Simulation summary

| crystal | symmetry | case | method | result |
|---|---|---|---|---|
| TiNb2TaC4 | P4/mmm | Zr substituting for Ta, 1 in 4 | HSE06 | density of states within about 0.4 eV of the Fermi level 0.290 states/eV per atom |
| Ge2PSc6Te3 | C2/m, monoclinic | neutral vacant Te site (Va_Te) (site 1 of 2), calculated in a cell of 36 atoms | rev-vdW-DF2 | density of states within about 0.4 eV of the Fermi level 0.390 states/eV per atom |
| hafnium titanium niobium nitride HfTi3Nb2N6 | P4/mmm, tetragonal | - | r²SCAN+SOC | density of states within about 0.4 eV of the Fermi level 0.406 states/eV per atom |
| Al3Hf2NiRh2Ti | Amm2, orthorhombic | In replacing Al (In_Al) (10-fold site), 1 out of 9 | HSE06 | density of states within about 0.4 eV of the Fermi level 0.281 states/eV per atom |
| Hf2NbC3 | P-3m1 | neutral Hf vacancy, 24-atom cell | LDA | density of states within about 0.4 eV of the Fermi level 0.311 states/eV per atom |
| Ti2HfCN2 | P-3m1 | - | HSE06 | density of states within about 0.4 eV of the Fermi level 0.266 states/eV per atom; shear modulus (Hill average) 201.3 GPa; Young's modulus (Hill average) 488.4 GPa; elastic constant C11 546.6 GPa; elastic constant C12 147.8 GPa; elastic constant C13 160.1 GPa |
| delta′-NNb | P63/mmc, hexagonal | As replacing Nb (As_Nb), 1 out of 24 | HISS | density of states within about 0.4 eV of the Fermi level 0.114 states/eV per atom |
| Ni4ZnAl3 | P4/mmm | Pb substituting for Al (site 1 of 2), 1 in 12 | HSEsol | density of states within about 0.4 eV of the Fermi level 0.296 states/eV per atom |
| intermetallic FeAl2Cd4 | C2/m, monoclinic | - | PBEsol | density of states within about 0.4 eV of the Fermi level 0.499 states/eV per atom; spin polarisation near the Fermi level -30.63 %; largest spin moment on one atom 1.203 μB; energy of mixing from FeAl6 and FeCd6 in the Cmcm structure 70.23 meV/atom |
| ytterbium arsenide YbAs | Fm-3m, cubic | Ti replacing Yb (Ti_Yb), 1 out of 16 | HSE06 | density of states within about 0.4 eV of the Fermi level 0.935 states/eV per atom |
| lanthanum gold silicide La2AuSi2 | C2/m, monoclinic | - | WC | density of states within about 0.4 eV of the Fermi level 0.699 states/eV per atom |
| intermetallic Nb6PdGa | Pm-3, cubic | neutral Nb on the Ga site (Nb_Ga), calculated in a cell of 32 atoms | r2SCAN | density of states within about 0.4 eV of the Fermi level 1.084 states/eV per atom |
| Hf6Zr2Mn | P-62m | Ta substituting for Zr, 1 in 6 | r²SCAN+SOC | density of states within about 0.4 eV of the Fermi level 1.065 states/eV per atom |
| Hf5ZrC6 | P-3m1 | neutral C vacancy (site 1 of 3), 36-atom cell | r2SCAN | density of states within about 0.4 eV of the Fermi level 0.128 states/eV per atom |
| intermetallic BaGaAl | P3m1, trigonal | - | N12 | density of states within about 0.4 eV of the Fermi level 0.722 states/eV per atom |
| Pb3Si3C4Ge2 | Cm | - | PBEsol | density of states within about 0.4 eV of the Fermi level 0.262 states/eV per atom |